With rev-vdW-DF2//r2SCAN+rVV10, we obtain for the etch step (*O)SiF3 + F(g) → *O• + SiF4(g) (F• breaking the last Si-O back bond, from the Si side; once the site has reacted with 1 HF) on α-quartz SiO2(0001) with 9.7 F per nm² (1.44 nm² cell) (remark: r2SCAN+rVV10 missed its lab check on barriers; semilocal DFT tends to lower or remove radicals' barriers) an activation barrier (from the adsorbed state) of -0.03 eV, a transition-state energy (relative to the separated reactants) of -0.20 eV, a reverse barrier (from the adsorbed products) of 1.10 eV and an overall barrier (largest rise from any state to a later one, desorption included) of 0.35 eV.
With optB88-vdW//rev-vdW-DF2, we obtain for H-covered Rh(100) surface (atomic H adlayer) (1.16 nm² cell) a mean formation energy per adsorbate (16.3 per nm², against H2(g)) of -0.41 eV, a mean formation energy per adsorbate (21.5 per nm², against H2(g)) of -0.37 eV and a mean formation energy per adsorbate (23.2 per nm², against H2(g)) of -0.35 eV.
Calculations on an O atom (bonded to 1 In, 1 Ga and 1 Zn; 2.92 Å from the defect) at an O vacancy holding one H (charge +1; as H on metal; the missing O was bonded to 1 In and 2 Ga; nearest metals Ga at 1.8 Å, In at 2.3 Å, Zn at 2.8 Å, Zn at 2.8 Å and Zn at 3.1 Å) in amorphous In-Ga-Zn oxide (In:Ga:Zn = 1:2:1) with HSE06 on r2SCAN geometries (remark: such values missed their lab check; a learned potential made the glass) yield a quadrupole coupling C_Q of ¹⁷O of 3.87 MHz.
With r2SCAN+rVV10, we obtain for a surface Cu atom (bonded to 9 Cu, and to Cl of the adsorbate; level with the adsorbate-free surface's top heavy atom; one of 4 alike) beside intact adsorbed WCl5 on pristine Cu(111) (coverage 1.14 per nm²) (remark: may be in another magnetic state) a shortest bond length Cu-Cu of 2.49 Å, a longest bond length Cu-Cu of 2.56 Å and a bond length Cu-Cl (to the adsorbate) of 2.47 Å.
With RPBE//r2SCAN+rVV10, we obtain for the etch step (*Ge)SiH2(OH) + H(g) → *Ge• + SiH3(OH)(g) (H• breaking the last Si-Ge back bond, from the Si side) on Ge(111):H with one H per top Ge (1.25 nm² cell) (remark: not checked against measurements) an adsorption energy before reaction (negative if bound) of 0.06 eV, a reaction energy (from the separated reactants to the separated products) of -1.56 eV, a reaction energy (from the separated reactants to the adsorbed products, before desorption) of -1.42 eV and a desorption energy of the gaseous product of -0.14 eV.
Calculations on the reaction Cl* + H* → HCl(g) (recombinative desorption) at the two atoms of one dimer (Ge-Cl and Sn-H) on 2×1-reconstructed Ge(001), otherwise Cl-terminated (2.56 nm² cell) with r2SCAN+rVV10 (remark: this method missed its lab check on barriers) yield an activation barrier of 1.38 eV, a reverse barrier (from the adsorbed products) of 0.57 eV and an overall barrier (largest rise from any state to a later one, desorption included) of 1.53 eV.
Calculations on the (Si_Ga + O_i) complex in monoclinic Ga2O3 (charge +1, at a 4-fold site of Ga and a 3-fold site of O, Cs symmetry, local vibrational mode: the highest of 5, mainly a stretch of O-O) with DFT-r2SCAN (remark: its lab check passed, but had no case like this) yield an isotope shift of the harmonic wavenumber (³⁰Si in place of ²⁸Si at the defect's Si) of -0.7 cm-1, an isotope shift of the harmonic wavenumber (¹⁸O in place of ¹⁶O at the defect's O) of -26.7 cm-1 and an isotope shift of the harmonic wavenumber (¹⁸O in place of ¹⁶O at an O 1.43 Å from the defect's O) of -29.2 cm-1.
With DFT-PBEsol, we obtain for diffusion of the N vacancy along the Σ5 (310)[001] symmetric tilt grain boundary in rock-salt ZrN (remark: not checked against measurements) a segregation energy from the same defect in bulk ZrN (negative if bound) of -0.45 eV.
Calculations on the aqueous cleavage of the Si-N bond of Si(NH2)3-NHSi(OH)3 (a cluster model of silicon nitride) by HF with H3O⁺ (3 further explicit waters, etchant at 1 mol/L, its parts already together, associative path) with ωB97M-V/SMD//B3LYP-D4 (remark: this method missed its lab check) yield an electronic energy of the third intermediate relative to the separated reactants (adduct) of -192.4 kJ/mol, an electronic energy of the fourth transition state relative to the separated reactants (2 H transfers) of -184.9 kJ/mol, an electronic energy of the fifth transition state relative to the separated reactants (H transfer) of -210.6 kJ/mol, an electronic energy of the fifth intermediate relative to the separated reactants (adduct) of -254.3 kJ/mol and an electronic energy of the sixth transition state relative to the separated reactants (H transfer) of -223.1 kJ/mol.
With DD-PBE0 on HSE06 geometries, we obtain for the (Cu_Zn + S_O) complex in OZn (charge +2, spin 1/2, about C1 symmetry, nucleus: Cu with 2 O at 1.82 Å, 1 S at 2.18 Å and 2 Zn at 2.59 to 2.72 Å, part of the defect and with the most spin) (remark: transition-metal guests' couplings missed their lab check; the orbital term is left out, and may be large) an axial ⁶³Cu hyperfine coupling b (A∥ = a + 2b) of -206 MHz.
With r2SCAN+rVV10//rev-vdW-DF2, we obtain for the reaction Al(CH3CH(CH2)CH3)2* + Ni(tmeda)Cl2* → Al(CH3CH(CH2)CH3)2Cl* + Ni(tmeda)Cl* on Al/Ni-terminated NiAl(110) (tmeda: tetramethylethylenediamine) (remark: this method puts whole depositions too far uphill) a reaction energy (each species adsorbed separately) of -0.77 eV.
Calculations on Re on Al's site in wurtzite AlN [P63mc] (net spin 5 μB at charge -1 and 4 μB at charge -2, in a metastable form at charge -2) with HISS + one-dimensional multiphonon theory with HSE06 coupling (remark: the carrier changes its orbital on the way; from an extrapolated curve; such values missed their lab check badly, and real capture can be far faster) yield a direct multiphonon capture cross-section at 300 K (electron capture at charge -1) of 7.3e-18 cm².
Calculations on a surface Hf atom (bonded to 4 O and 2 F, and to Cl of the adsorbate; 0.9 Å below the adsorbate-free surface's top heavy atom) beside reacted HCl (split into Cl (on Hf) and H (on O)) on fluorinated monoclinic HfO2(001), with 7.6 bridging F per nm² (coverage 0.95 per nm²) with r2SCAN on r2SCAN+rVV10 geometries (remark: one of several forms of this termination; the surface is metastable, as it has a lower form; other products may be lower) yield a Bader charge of Hf (ground state) of 2.67 e and a Bader charge of Hf (with the core hole, counting its charge) of 2.80 e.
With DFT-HSE06, we obtain for a S_O center in rutile O2Sn [P4_2/mnm, No. 136] (net spin 1 μB at charge +1 and 0 μB at charge 0) (remark: one charge is never the lowest (negative U); such energies were too low in their lab check) a vertical emission energy if radiative (electron capture at charge +1) of 0.92 eV, a vertical photoionization energy (electron release from charge 0) of 2.63 eV, a vertical emission energy if radiative (hole capture at charge 0) of 0.23 eV and a vertical photoionization energy (hole release from charge +1) of 1.94 eV.
Calculations on the gas-phase abstraction Al(CH3CH(CH3)O)(CH3)2 + O → Al(CH3CH(CH3)O)(CH2)(CH3) + OH with transition-state theory with Eckart tunneling on PW6B95-D3(BJ)//ωB97X-D3(BJ) (remark: in ωB97M-V at 300 °C it's limited by collisions, so only an upper bound; overstated, as the saddle lies below the reactants; the pair may be trapped as a complex) yield a log10 of the rate constant in cm³ molecule⁻¹ s⁻¹ (100 °C, high-pressure limit) of -9.2, a log10 of the rate constant in cm³ molecule⁻¹ s⁻¹ (200 °C, high-pressure limit) of -9.2, a log10 of the rate constant in cm³ molecule⁻¹ s⁻¹ (300 °C, high-pressure limit) of -9.1 and a log10 of the rate constant in cm³ molecule⁻¹ s⁻¹ (400 °C, high-pressure limit) of -9.1.
Calculations on a shorted capacitor of wurtzite Al0.67Sc0.33N (0001) on Pt(111) and under Nb-ended NbN(111) (8 cation planes thick, ordered alloy with zigzag chains of the rarer cation, fcc Pt and rock-salt NbN strained to fit the film, abrupt single-domain model) with r2SCAN+rVV10 (remark: not checked against measurements; the top electrode is strained by up to 5.0%; a band edge is near the Fermi level in r2SCAN+rVV10, so carriers may spill into the film; such voltages were far off in lab checks, mostly with the wrong sign) yield a built-in voltage (top electron barrier minus bottom, at zero displacement field) of -1.21 V.
Calculations on the reaction Al(Me-amd)(CH3)* → Al(Me-amd)* + CH3* on Al/Cu-terminated η2-CuAl(001) (axes b < c < a) (Me-amd: N,N'-dimethylacetamidinate) with RPBE//rev-vdW-DF2 (remark: this method puts whole depositions too far uphill) yield a reaction energy (each species adsorbed separately) of 0.85 eV.
Calculations on the (P_C + P_Si) complex in 4H-CSi (4H polytype, charge +1, spin 1/2, on the hexagonal site of C and the quasi-cubic site of Si, about Cs symmetry, nucleus: Si with 4 C at 1.88 to 1.90 Å, 2.78 Å from the atom with the most spin) with DFT-HSE06 (remark: this charge is never the stable one; rough, as it's sensitive to the k-mesh; the isotropic part lacks core polarization) yield an isotropic ²⁹Si hyperfine coupling a of -1.45 MHz and an axial ²⁹Si hyperfine coupling b (A∥ = a + 2b) of -1.32 MHz.
With rev-vdW-DF2, we obtain for SiH3N(CH3)2(ads) → SiH2N(CH3)2(ads) + H(ads) on WSi2(112) (tetragonal, Si termination, O precoverage 12.9 nm⁻²) (1.24 nm² cell) (remark: this method missed its lab check on clean surfaces' barriers; the surface itself rearranges; may include a further rebuilding of the surface) an activation barrier from the adsorbed reactant of 1.30 eV and an energy of the transition state less that on the clean surface, both relative to the gas of 0.79 eV.
Calculations on Pt(CH3)2(CO)2 + N2H4 → Pt(CH3)2(NH2)2(CO)2 (gas phase, oxidative addition) with ωB97M-V//ωB97X-D3(BJ) (remark: this method missed its lab check on transition metals' reaction enthalpies) yield a reaction enthalpy at 298 K of 59.2 kJ/mol, a Gibbs energy of reaction at 100 °C and 1 bar of 121.7 kJ/mol, a Gibbs energy of reaction at 200 °C and 1 bar of 138.3 kJ/mol, a Gibbs energy of reaction at 300 °C and 1 bar of 154.5 kJ/mol and a Gibbs energy of reaction at 400 °C and 1 bar of 170.5 kJ/mol.
With RPBE ΔSCF on r2SCAN+rVV10 geometries, we obtain for a C atom (in C14H20HfO; bonded to 3 H and Hf, and to 2 Mo of the surface) of reacted Hf(MeCp)2Me(OMe) (rearranged) on pristine Mo(110) (coverage 0.65 per nm²) (remark: not checked against measurements; other products may be lower) a core-level C 1s binding-energy shift (relative to C bonded to 3 H and Hf in gaseous Hf(MeCp)2Me(OMe), after adding the adsorbate-free surface's work function) of 0.23 eV.
With r2SCAN+rVV10, we obtain for initially bare Ir(100), after adsorbing 3.4 Br per nm² (1.18 nm² cell) a number of broken back bonds in the cell of 0.
Calculations on a C_N center in c-BN (net spin 1 μB at charge 0 and 0 μB at charge -1) with HISS (remark: such barriers missed their lab check, and real ones can be far lower) yield a Marcus capture barrier (hole capture at charge -1) of 0.03 eV.
Calculations on a Ti atom (in a molecule with no bond to the surface; bonded to 4 N) of intact adsorbed Ti(NMe2)4 on NH2/NH-terminated β-Si3N4(0001) with 6.0 NH2 nm⁻² and 6.0 NH nm⁻² (coverage 0.67 per nm²) with PBEsol ΔSCF on r2SCAN+rVV10 geometries (remark: not checked against measurements; less sure for a transition metal in a compound) yield a core-level Ti 2p3/2 binding-energy shift (relative to Ti bonded to 4 N in gaseous Ti(NMe2)4) of -0.61 eV.